According to r2SCAN meta-GGA, sulfur diffusing interstitially in Al₃Ru₂ (I4/mmm, No. 139) (at the highest saddle for in-plane diffusion in (001), S coordinated by 3 Al and 2 Ru, host Al displaced off lattice sites) has a d_min(S-Al) of 2.02 Å, a d_min(S-Ru) of 2.10 Å, a S offset from the closest perfect-lattice Al position (a vacancy) of 1.18 Å and a sulfur hopping distance of 2.18 Å.